First-principles data

## Zr-Pb compound ZrPb (Cmcm)
hybrid DFT (HSE06) results
lowest optical phonon at the zone centre (negative if imaginary): 18.86 cm⁻¹

## TiSTe (P3̄m1)
r2SCAN+rVV10 results
lowest optical phonon at the zone centre (negative if imaginary): 32.36 cm⁻¹